DFT results

Compound & Space group & Functional & Calculated E_gap [eV] \\
\hline
rhombohedral SnSb₂Se₃S & R3m & r2SCAN+rVV10 & 0.14 \\